Simulation summary

Within HSE06 hybrid DFT, a CaF<sub>2</sub>(111) slab (Fm-3m) (terminated by F over Ca, from the bulk band edges) is found to have an electron affinity of 0.20 eV.